Computed values

DFT (r2SCAN) predicts that tetragonal ZrO$_2$ in P42/nmc with Ge on 12.5% of cation sites, dopants filling adjacent cation planes in sequence, normal to b of the polar phase (relaxed lattice, Zr$_{28}$Ge$_4$O$_{64}$ simulation cell) (remark: not checked against measurements) has a shortest edge length of the pseudo-cubic unit cell of 5.034 Å, a median of the three pseudocubic lattice parameters of 5.089 Å and a longest pseudocubic lattice parameter of 5.192 Å.